Computed values

Formula	Symmetry	Case	Theory	Remark	E_surf [J/m^2]
HfTiN(11-20) surface	No. 156	film 15.5 angstroms in thickness	r²SCAN+SOC	doubtful: it includes the strain energy of another functional's geometry	2.37
Hf6ZnSn2	P-62m	(10-10) surface, 6.6 Å film	r²SCAN+SOC	doubtful: it includes the strain energy of another functional's geometry	1.98
L12 TaRh3(111) surface	-	film 17.8 angstroms in thickness	N12-SX	doubtful: it includes the strain energy of another functional's geometry	3.03
monoclinic AlNbO4	C2/m	(001) surface, 18.5 Å film	r²SCAN	-	0.88
Sr2CuGaO3S(100) surface	No. 129	film 5.8 angstroms in thickness	r²SCAN	-	1.01
Zr2Fe3Si	P63/mmc	(10-10) surface, 12.8 Å film	HISS	doubtful: it includes the strain energy of another functional's geometry	1.95
TaCo3(0001) surface	No. 194	film 8.2 angstroms in thickness	PET-OMat-S (machine-learned potential)	-	2.36
ordered Mg0.2Cd0.8Se0.2Te0.8(010) surface	No. 8	film 6.8 angstroms in thickness	PET-MAD-S 1.6 (machine-learned potential)	-	0.35